First-principles data

r2SCAN+rVV10//rev-vdW-DF2 predicts that CH3C(O)O adsorbed on Ir(211) (remark: the same calculation in rev-vdW-DF2 missed its lab check) has an E_form (ref. CH₄(g), H₂O(g), H₂(g)) of 0.77 eV.

rev-vdW-DF2 predicts that Ta(NH)F₄ adsorbed on the N termination of epsilon-TaN(101̄1) (remark: this method missed its lab check; some starts fell apart, so it may be short-lived) has a formation energy referenced to solid Ta and gas-phase HF, NH₃ and H₂ of -8.55 eV.

HSE06 (relaxed in HSE06) predicts that Cl on O's site in amorphous In-Ga-Zn oxide (In:Ga:Zn = 2:1:1) (at an O site originally bonded to Zn at 1.99 Å, Zn at 2.02 Å, In at 2.15 Å, In at 2.17 Å, Fermi level at the conduction band minimum, against ½Cl2 and ½O2) (remark: a learned potential made the glass; not checked against measurements; one site in one model) has a formation energy of the defect in the +1 charge state of 1.89 eV.

r2SCAN+rVV10//rev-vdW-DF2 gives Co(0001) with adsorbed CHCHCCHC (remark: the same calculation in rev-vdW-DF2 missed its lab check; its magnetic state may differ from rev-vdW-DF2's) a formation energy w.r.t. CH₄(g) + H₂(g) of 6.65 eV.

optB88-vdW//rev-vdW-DF2 predicts that Al(CH3)Cl adsorbed on Al-terminated RuAl(100) (remark: the same calculation in rev-vdW-DF2 missed its lab check) has a formation energy referenced to solid Al and gas-phase CH₄, HCl and H₂ of -1.54 eV.

RPBE//rev-vdW-DF2 gives CH₂C(C)CH* on mixed Ru/Si-terminated RuSi(110) (CsCl structure) (remark: the same calculation in rev-vdW-DF2 missed its lab check) a formation energy w.r.t. CH₄(g) + H₂(g) of 7.17 eV.

r2SCAN+rVV10//rev-vdW-DF2 gives Co(Me-amd) adsorbed on Co/Si-terminated CoSi(100) (Me-amd: N,N'-dimethylacetamidinate) (remark: the same calculation in rev-vdW-DF2 missed its lab check; the energy of spin polarization is rev-vdW-DF2's; the slab's lower magnetic state isn't used) a formation energy referenced to solid Co and gas-phase CH₄, NH₃ and H₂ of 3.87 eV.

RPBE//rev-vdW-DF2 gives Ti(N(CH3)2)3Cp(NH) adsorbed on N/Ti-terminated TiN(100) (remark: the same calculation in rev-vdW-DF2 missed its lab check) a formation energy referenced to solid Ti and gas-phase CH₄, NH₃ and H₂ of 13.69 eV.

optB88-vdW//rev-vdW-DF2 gives RhCl on CO/Rh(111) at a precoverage of 4.0 CO/nm² (lateral cell area: 1.01 nm²) (remark: the same calculation in rev-vdW-DF2 missed its lab check on clean surfaces) a formation energy relative to Rh(s), HCl(g) and H₂(g) of -0.01 eV and an adsorption energy difference from the bare surface (positive if weaker) of -0.13 eV.

HSE06 (relaxed in HSE06) predicts that F_i defect in amorphous In-Ga-Zn oxide, cation ratio In:Ga:Zn = 5:1:6 (site of a twofold-coordinated fluoride anion at charge -1, F–Zn distances of 2.06 and 2.10 Å, Fermi energy at the conduction band edge, with respect to ½F₂) (remark: a learned potential made the glass; not checked against measurements; one site in one model) has a formation energy of the defect in the -1 charge state of -2.82 eV.

r2SCAN+rVV10//rev-vdW-DF2 predicts that MoHCp adsorbed on Mo(110) (remark: the same calculation in rev-vdW-DF2 missed its lab check) has a formation energy relative to Mo(s), CH₄(g) and H₂(g) of 4.41 eV.

RPBE//rev-vdW-DF2 gives Hf(HBr)(NH) adsorbed on Hf/N-terminated HfN(100) (remark: the same calculation in rev-vdW-DF2 missed its lab check; the program warned about an electronic state; a pose with a barely broken bond is lower; some starts fell apart, so it may be short-lived) a formation energy referenced to solid Hf and gas-phase HBr, NH₃ and H₂ of 0.25 eV.

HSE06 gives an O vacancy near the interface of SiO2 on the polar faces of 4H-SiC (1.7 Å into the amorphous SiO2 from interface 2, the C face, (000-1), of 4H-SiC against SiO2, at a site bonded to 2 Si, Fermi level at the VBM of 4H-SiC, against O2 molecules) (remark: one site in one model; not checked against measurements) a formation energy, charge state +2 of 4.24 eV, a formation energy, charge state +1 of 5.06 eV, a formation energy, charge state 0 of 5.86 eV, a formation energy, charge state -1 of 8.34 eV and a formation energy, charge state -2 of 11.73 eV.

r2SCAN+rVV10//rev-vdW-DF2 predicts that C2 on the Si-terminated (110) surface of Mo₃Si (remark: the same calculation in rev-vdW-DF2 missed its lab check) has a formation energy w.r.t. CH₄(g) + H₂(g) of 3.80 eV.

RPBE//rev-vdW-DF2 predicts that CH on CO/Ru(0001) at a precoverage of 3.9 CO/nm² (lateral cell area: 1.02 nm²) (remark: the same calculation in rev-vdW-DF2 missed its lab check on clean surfaces) has a formation energy w.r.t. CH₄(g) + H₂(g) of 1.06 eV and an adsorption energy difference from the bare surface (positive if weaker) of 0.19 eV.

HSE06 gives an O vacancy near the interface of amorphous HfO2 on amorphous InGaZnO4 (4.3 Å into the amorphous HfO2 from interface 1, at a site bonded to 3 Hf, Fermi level at the VBM of amorphous InGaZnO4, against O2 molecules) (remark: one site in one model; a charge may be bound only by the small cell; not checked against measurements) a formation energy, charge state 0 of 6.19 eV.

r2SCAN predicts that nitrogen incorporated in place of oxygen in an amorphous InGaZnO₄ network quenched at 3 kelvin per picosecond (O site, original bond lengths Ga–O 1.85 Å, Zn–O 1.97 and 2.14 Å, In–O 2.21 Å, E_F at the CBM, referenced to ½N₂ and ½O₂) (remark: a learned potential made the glass; not checked against measurements, and a related check on crystals missed; one site in one model; includes a lasting rearrangement of the glass) has a formation energy of the defect in the +1 charge state of 5.69 eV.

HSE06 predicts that substitutional Cl on the O site in amorphous In-Zn-O (In:Zn = 1:3) (O site, host d(O–In) = 2.08, 2.11, 2.35 Å and d(O–Zn) = 2.15 Å, E_F = E_CBM, μ = ½E(Cl₂) and ½E(O₂)) (remark: a learned potential made the glass; not checked against measurements; one site in one model) has a formation energy of the defect in the +1 charge state of 1.46 eV.

HSE06 (relaxed in HSE06) gives substitutional F on the O site in amorphous In-Zn-O (In:Zn = 2:1) (n-type limit (E_F at the CBM), ½F₂ and ½O₂ reservoirs, O site with pre-defect bonds to In of 2.10, 2.18, 2.26 and 2.26 Å) (remark: a learned potential made the glass; not checked against measurements; one site in one model) a formation energy of the defect in the +1 charge state of -1.56 eV.

r2SCAN predicts that substitutional N on the O site in amorphous Ga-Zn-O (Ga:Zn = 1:2) (threefold O site in the pristine host with Ga at 1.82 Å and Zn at 1.92 and 1.99 Å, E_F = E_C, ½N₂ and ½O₂ as references) (remark: a learned potential made the glass; not checked against measurements, and a related check on crystals missed; a single hole may be bound too weakly; one site in one model) has a formation energy of the defect in the 0 charge state of 4.30 eV.

rev-vdW-DF2 gives ring-C6 adsorbed on Al/Sc-terminated Al3Sc(111) (ring-C6: a ring of bare carbon atoms) (remark: this method missed its lab check) a formation energy w.r.t. CH₄(g) + H₂(g) of 9.37 eV.

rev-vdW-DF2 gives Mo/N-terminated β-Mo₂N(001) with adsorbed CH₂C(CH)NH₂ (remark: this method missed its lab check; the program warned about an electronic state) an E_form (ref. CH₄(g), NH₃(g), H₂(g)) of 1.36 eV.

HISS predicts that a N₂ molecule at an interstitial site in amorphous InGaZnO with an In:Ga:Zn ratio of 1:3:2 (E_F = E_CBM, with respect to N₂(g), site bordering a void, geometry at charge 0: N₂ molecule, both N atoms without metal bonds) (remark: a learned potential made the glass; not checked against measurements; without dispersion; one site in one model) has a formation energy of the defect in the 0 charge state of 0.79 eV.

r2SCAN+rVV10//rev-vdW-DF2 gives Ti(CH₂)(ads) on TiSi(210) (Si-term., b < c < a) (remark: the same calculation in rev-vdW-DF2 missed its lab check) a formation energy relative to Ti(s), CH₄(g) and H₂(g) of 1.41 eV.